First-principles data

LC-ωPBE-D3(BJ)/SMD//B3LYP-D4 gives aqueous HF plus H₃O⁺ cleavage of the Si-O bond at SiF₂-O in the strained SiO₂ ring model SiF₂O(SiH₂O) (explicit solvation by 3 extra waters, 1 molar etchant in preassociated form, associative channel, distinct from the lowest channel identified) (remark: this method missed its lab check; rough, as a constrained structure stands in for a saddle) an activation free energy at 25 °C (largest rise from the reactants or any earlier minimum) of 36.1 kJ/mol.